Calculated properties

1. Zn2Sn2Sb3P (space group C2): r²SCAN+rVV10 crystallographic density Dx 5.54 g cm⁻³, energy above the lowest-energy combination of other phases 21 meV/atom, cohesion energy 2.89 eV atom⁻¹
2. monoclinic BaSiP2 (space group C2/c): DFT (r2SCAN) crystallographic density Dx 3.80 g cm⁻³, energy above the lowest-energy combination of other phases -16 meV/atom, cohesion energy 4.25 eV atom⁻¹
3. orthorhombic CuHg2Te3 (space group Imm2): r²SCAN+rVV10 crystallographic density Dx 7.65 g cm⁻³, energy above the lowest-energy combination of other phases 22 meV/atom, cohesion energy 2.30 eV atom⁻¹, total density of states (TDOS) at EF 0.44 per eV per atom
4. Sr4GeSiS8 (space group Pmc21): r²SCAN+rVV10 crystallographic density Dx 3.44 g cm⁻³, energy above the lowest-energy combination of other phases 52 meV/atom, cohesion energy 4.64 eV atom⁻¹
5. tetragonal RbBa4Sb3O (space group I4/mcm): r²SCAN+rVV10 crystallographic density Dx 5.11 g cm⁻³, energy above the lowest-energy combination of other phases -29 meV/atom, cohesion energy 3.90 eV atom⁻¹
6. rhombohedral Pb3V2O8 (lead(II) orthovanadate) (space group R-3m), spin polarization neglected: r²SCAN+U crystallographic density Dx 7.48 g cm⁻³
7. monoclinic Na2Al2Si3O10 (space group C2): DFT (r2SCAN) crystallographic density Dx 2.23 g cm⁻³, energy above the lowest-energy combination of other phases 55 meV/atom, cohesion energy 5.98 eV atom⁻¹
8. rhombohedral VSeS (space group R3m): r²SCAN+rVV10 crystallographic density Dx 4.73 g cm⁻³, energy above the lowest-energy combination of other phases 36 meV/atom, cohesion energy 4.52 eV atom⁻¹
9. tetragonal HgBeSe2 (space group P-4m2): r²SCAN+rVV10 crystallographic density Dx 6.83 g cm⁻³, energy above the lowest-energy combination of other phases 81 meV/atom, cohesion energy 3.03 eV atom⁻¹
10. Ti13Co8Al9 (space group R3m): DFT (r2SCAN) crystallographic density Dx 5.25 g cm⁻³, energy above the lowest-energy combination of other phases -7 meV/atom, cohesion energy 4.86 eV atom⁻¹, total density of states (TDOS) at EF 0.31 per eV per atom
11. triclinic LiMn(CO3)2 (space group P-1): r²SCAN+U crystallographic density Dx 3.25 g cm⁻³, energy above the lowest-energy combination of other phases -18 meV/atom
12. tetragonal NbCuGa2 (space group P4/mmm): r²SCAN+rVV10 crystallographic density Dx 8.46 g cm⁻³, energy above the lowest-energy combination of other phases 17 meV/atom, cohesion energy 4.57 eV atom⁻¹, total density of states (TDOS) at EF 0.20 per eV per atom
13. Er2PdAl3 (space group P63/mmc): DFT (r2SCAN) crystallographic density Dx 7.60 g cm⁻³, energy above the lowest-energy combination of other phases 25 meV/atom, total density of states (TDOS) at EF 0.59 per eV per atom
14. monoclinic Pb11CdSn4Te16 (space group Cm), spin polarization neglected: HSEsol crystallographic density Dx 7.87 g cm⁻³
15. monoclinic NiFeV4O12 (space group C2): DFT (r2SCAN) crystallographic density Dx 3.59 g cm⁻³, energy above the lowest-energy combination of other phases 21 meV/atom, cohesion energy 5.72 eV atom⁻¹
16. cubic Th3Pd12Hg (space group Im-3m): DFT (r2SCAN) crystallographic density Dx 12.66 g cm⁻³, energy above the lowest-energy combination of other phases -21 meV/atom, cohesion energy 5.03 eV atom⁻¹, total density of states (TDOS) at EF 0.15 per eV per atom
17. rhombohedral CdZnTeSe (space group R3m): r²SCAN+rVV10 crystallographic density Dx 5.65 g cm⁻³, energy above the lowest-energy combination of other phases 32 meV/atom, cohesion energy 2.70 eV atom⁻¹
18. Ca23PdHf4O32 (space group Cmmm): DFT (r2SCAN) crystallographic density Dx 4.35 g cm⁻³, energy above the lowest-energy combination of other phases 35 meV/atom, cohesion energy 6.05 eV atom⁻¹
19. orthorhombic Y2AlSi2 (space group Immm): DFT (r2SCAN) crystallographic density Dx 4.26 g cm⁻³, energy above the lowest-energy combination of other phases -7 meV/atom, cohesion energy 5.01 eV atom⁻¹, total density of states (TDOS) at EF 0.47 per eV per atom
20. GaGe2Sb (space group I-42d): r²SCAN+rVV10 crystallographic density Dx 5.44 g cm⁻³, energy above the lowest-energy combination of other phases 111 meV/atom, cohesion energy 3.48 eV atom⁻¹
21. tetragonal ZnCN2 (zinc carbodiimide) (space group I-42d): r²SCAN+rVV10 crystallographic density Dx 3.42 g cm⁻³, energy above the lowest-energy combination of other phases -121 meV/atom, cohesion energy 4.91 eV atom⁻¹
22. hexagonal Zr6AuBi2 (space group P-62m): DFT (r2SCAN) crystallographic density Dx 9.29 g cm⁻³, energy above the lowest-energy combination of other phases -25 meV/atom, cohesion energy 5.14 eV atom⁻¹, total density of states (TDOS) at EF 0.63 per eV per atom
23. monoclinic Ni3Cu4Zn (space group C2/m): DFT (r2SCAN) crystallographic density Dx 9.20 g cm⁻³, energy above the lowest-energy combination of other phases 39 meV/atom, cohesion energy 3.90 eV atom⁻¹, total density of states (TDOS) at EF 0.55 per eV per atom
24. hexagonal KSnAs (space group P63mc): DFT (r2SCAN) crystallographic density Dx 4.07 g cm⁻³, energy above the lowest-energy combination of other phases -38 meV/atom, cohesion energy 2.83 eV atom⁻¹